Computed values

Formula; Space group; System; Functional; Mean radial shift ⟨Δr⟩ of the defect's first neighbours (negative if inward) [angstrom]; max. displacement of host atoms [angstrom]
Ag9In2Ga; P4/mmm; neutral vacant Ag site (site 4 of 4), 24 atoms/cell; r²SCAN; -0.046; 0.128